| crystal | space group | system | method | remark | result |
|---|---|---|---|---|---|
| HfO2 (hafnium oxide) | Pca21 | O self-interstitial, ground-state configuration in each charge state | r2SCAN | not checked against measurements | lowest principal value of the elastic dipole (positive if it expands the crystal) (charge -2, Fermi level at the valence band top) 2.7 eV; middle principal value of the elastic dipole (positive if it expands the crystal) (charge -2, Fermi level at the valence band top) 9.4 eV; highest principal value of the elastic dipole (positive if it expands the crystal) (charge -2, Fermi level at the valence band top) 20.5 eV |
| Ru | P63/mmc | surface step with line direction [-12-10] on the (10-10) plane, monolayer-high step on the unreconstructed (30-31) vicinal surface, 12.7 Å wide terraces with closely spaced top two planes, edge termination second lowest in PBEsol energy, with 6-fold coordinated Ru as its least coordinated atom | r2SCAN+rVV10 on rescaled PBEsol geometries | this method missed its lab check; run without spin, though a magnetic state lies lower | step formation energy per period 745 meV; step formation energy per length 275.7 meV/Å |
| the reaction CCO* → C2* + O* on Mo(110) precovered with 10.7 O per nm² | - | 1.12 nm² cell | optB88-vdW//rev-vdW-DF2 | the same calculation in rev-vdW-DF2 missed its lab check on clean surfaces' barriers; the layer has a lower arrangement that the search missed; the barrier may be too high, as the path starts above the reactants' lowest state; the layer rearranges into a higher form than its reference, and a lower one may exist | activation barrier from the adsorbed reactant 2.24 eV; energy of the transition state less that on the clean surface, both relative to the gas 1.93 eV |
| CH3NH* → CH3* + NH* on Al-terminated γ-TiAl(110) | - | - | RPBE//rev-vdW-DF2 | - | activation barrier from the adsorbed reactant 1.82 eV |
| an isolated pair of neutral Zn and Tc atoms | - | lowest electronic state found, positive if the Tc end is positive | scalar-relativistic r2SCAN | - | dipole moment (0.3 Å apart) -0.84 D; dipole moment (0.35 Å apart) 0.39 D; dipole moment (0.4 Å apart) 1.37 D; dipole moment (0.45 Å apart) 1.45 D; dipole moment (0.5 Å apart) 4.13 D; dipole moment (0.6 Å apart) 4.07 D |
| shorted MIM structure with TiC(001) plates and a (001)-oriented P4mm BaTiO3 insulator | - | 16 cation planes thick, ending in TiO2 below and BaO above, rock-salt TiC strained to fit the film, abrupt single-domain model, polarized toward the top interface, planes counted from the interface that the polarization points away from | r2SCAN+rVV10 | not checked against measurements; the electrode is strained by up to 8.2% | out-of-plane polar cation-anion offset in cation plane 7 0.12 Å; out-of-plane polar cation-anion offset in cation plane 8 0.10 Å; out-of-plane polar cation-anion offset in cation plane 9 0.12 Å; out-of-plane polar cation-anion offset in cation plane 10 0.10 Å; out-of-plane polar cation-anion offset in cation plane 11 0.12 Å; out-of-plane polar cation-anion offset in cation plane 12 0.10 Å |
| chlorine-terminated Si(001)-2×1 surface | - | reaction GeCl2(g) + Cl* → GeCl3* (insertion in a surface bond) at a surface Ge atom next to Si, lateral cell size 2.36 nm² | HSE06-D3(BJ)//r2SCAN+rVV10 | not checked against measurements | activation barrier (from the adsorbed state) 0.69 eV; transition-state energy (relative to the separated reactants) 0.22 eV; reverse barrier 1.06 eV; overall barrier (largest rise from any state to a later one) 0.69 eV |
| Al at the coincidence interface of Cu(111) with β-Si3N4(0001) | - | one solute atom per 0.50 nm², matched at 9:1 surface cells, rotated by 0°, Si3N4 strained by -0.3% and -0.3% | r2SCAN | not checked against measurements; an idealized interface, with no sites tried inside the Si3N4; may not be fully relaxed; the conductor would break within itself first; the fracture surfaces are metastable; includes a transfer of charge that parted faces wouldn't have | free-surface segregation energy from a substitutional site in bulk Cu (negative if bound) (solute on the Si3N4 fracture surface) -0.14 eV |
| (001)-oriented monoclinic ZrO2 after surface hydroxylation (7.5 × 10¹⁴ OH/cm² in bridging sites) | - | surface Zr atom (bonded to 6 O, and to Cl of the adsorbate; 1.1 Å below the adsorbate-free surface's top heavy atom) beside the adsorbed product of the step O-H* + HfCl4 → O-HfCl3* + HCl, surface coverage 0.93 nm⁻² | r2SCAN ΔSCF on r2SCAN+rVV10 geometries | its lab check passed, but had no case like this; the product may have lower forms; less sure for a transition metal in a compound | core-level Zr 3d5/2 binding-energy shift (relative to the substrate's own line) -0.05 eV; initial-state part of the Zr 3d5/2 shift (relative to the substrate's own line) -0.18 eV; final-state (screening) part of the Zr 3d5/2 shift (relative to the substrate's own line) 0.13 eV |
| planar-constrained hexagonal h-GaN with 16.7% of the cations replaced by Y | - | on a wurtzite-phase (0001) template at -1% epitaxial strain, single quasirandom Ga40Y8N48 supercell | r2SCAN+rVV10 | - | volume per cation site 24.28 Å³; c/a ratio 1.631; mean in-plane stress (positive if tensile) -17.4 GPa |
| gaseous HfF3 | - | 10 Pa in 100 Pa of N2 | unimolecular rate theory on PBE0-D3(BJ) | the same calculation in ωB97M-V missed its lab check on main-group rates | log10 of an upper bound on the total one-step unimolecular decomposition rate in s⁻¹ (100 °C) -75.6; log10 of an upper bound on the total one-step unimolecular decomposition rate in s⁻¹ (200 °C) -56.8; log10 of an upper bound on the total one-step unimolecular decomposition rate in s⁻¹ (300 °C) -44.6; log10 of an upper bound on the total one-step unimolecular decomposition rate in s⁻¹ (400 °C) -36.1 |
| the reaction Ti(NH3)* → Ti(NH2)* + H* on N/Ti-terminated TiN(100) | - | - | r2SCAN+rVV10//rev-vdW-DF2 | this method puts whole depositions too far uphill | reaction energy (each species adsorbed separately) -0.83 eV |